First-principles data

* C16H6Cl2N4 (P21/c): r2SCAN+rVV10 conduction-band effective mass at 7° from the c axis 1.9 m₀, me* at 7° from the (100) plane normal 6.0 m₀, electron mass parallel to the b-axis 14 m₀
* Li2CoI4 (I-42m): r2SCAN+U+rVV10 me* in the ab plane 26 m₀, c-axis electron effective mass 18 m₀
* Sc2CrNpO8 (Cmmm): r²SCAN me* along a 15 m₀, electron mass parallel to the b-axis 15 m₀, c-axis electron effective mass 21 m₀
* C12H15NO5S (P21): r2SCAN+rVV10 electron mass parallel to the b-axis 4.3 m₀, me* along a 5.0 m₀
* Cs2RbVOF5 (I4mm): r2SCAN+U me* in the ab plane 9.2 m₀, c-axis electron effective mass 9.6 m₀
* Rb3TbSc2Se6 (C2/m): r2SCAN+rVV10 electron mass parallel to the b-axis 0.57 m₀, effective mass mn* for electrons 3° away from the a axis 0.59 m₀, electron effective mass at 3° from c* 0.93 m₀
* Ba3Fe2RhO9 (P63mc): r2SCAN+U me* in the ab plane 2.0 m₀, c-axis electron effective mass 9.4 m₀
* TlInO2 (R-3m): r²SCAN me* in the ab plane 0.25 m₀, c-axis electron effective mass 0.33 m₀
* KBiMn2Cl8 (P-1): r2SCAN+U+rVV10 effective electron mass at 3° to the [1−10] direction 1.0 m₀, effective electron mass at 2° to the [110] direction 4.7 m₀, electron effective mass at 2° from c* 10 m₀
* Ni2VBO6 (Pnma): r2SCAN+U c-axis electron effective mass 6.3 m₀, electron mass parallel to the b-axis 27 m₀, me* along a 40 m₀
* NaBeCrS3 (Cmcm): r²SCAN c-axis electron effective mass 0.40 m₀, me* along a 3.8 m₀
* Cd2PbSb2 (P-3m1): r2SCAN+rVV10 me* in the ab plane 0.12 m₀, c-axis electron effective mass 0.13 m₀
* SrSnSe2 (Pmc21): r2SCAN+rVV10 electron mass parallel to the b-axis 0.15 m₀, me* along a 0.22 m₀, c-axis electron effective mass 0.36 m₀
* C11H10N2O2S2 (P-1): r2SCAN+rVV10 effective electron mass at 10° to the [11−1] direction 2.0 m₀, effective electron mass at 12° to the [1−10] direction 7.9 m₀, effective electron mass at 17° to the [011] direction 9.3 m₀
* CsBiNb2O7 (Pmc21): r²SCAN c-axis electron effective mass 0.53 m₀, electron mass parallel to the b-axis 0.69 m₀
* Li2HgNiF6 (P21/c): r2SCAN+U electron mass parallel to the b-axis 0.68 m₀, effective mass mn* for electrons 10° away from the a axis 0.69 m₀, electron effective mass at 10° from c* 0.76 m₀
* Rb2KUS4 (P2/m): r2SCAN+rVV10 electron mass parallel to the b-axis 8.1 m₀, effective electron mass at 2° to the [101] direction 44 m₀
* LaHP2O7·3H2O (Aea2): r2SCAN+rVV10 me* along a 12 m₀, c-axis electron effective mass 12 m₀, electron mass parallel to the b-axis 34 m₀
* Pb2CuPaS5 (Cmc21): r²SCAN me* along a 3.7 m₀, c-axis electron effective mass 14 m₀, electron mass parallel to the b-axis 44 m₀
* C28H22Br4O4 (P-1): r2SCAN+rVV10 effective mass mn* for electrons 3° away from the a axis 0.60 m₀, conduction-band effective mass at 12° from the c axis 6.2 m₀
* CaCoNpO6 (P-31c): r2SCAN+U me* in the ab plane 34 m₀
* AgHg2AlS4 (I-42m): r²SCAN me* in the ab plane 0.15 m₀, c-axis electron effective mass 0.15 m₀
* ordered LiBr0.5Cl0.5 (P-4m2): r²SCAN me* in the ab plane 0.51 m₀, c-axis electron effective mass 0.46 m₀
* LiMnV(PO4)2F2 (P1): r2SCAN+U effective electron mass at 5° to the [11−1] direction 0.83 m₀, effective electron mass at 25° to the [1−10] direction 2.4 m₀